Computed values

At the r2SCAN+rVV10 with HSE06 band edges level, the point defect C_i in wurtzite CdS (space group P6_3mc) (remark: a lower state may be missing) shows a (+/0) charge transition level above the VBM of 1.41 eV and a (+/0) charge transition level below the CBM of 0.82 eV.
At the r2SCAN with HSE06 band edges level, the point defect Si_i in YAG (Y3Al5O12) (remark: a lower state may be missing; the host's gap may be too narrow) shows a (2+/0) charge transition level above the VBM of 5.19 eV and a (2+/0) charge transition level below the CBM of 1.06 eV.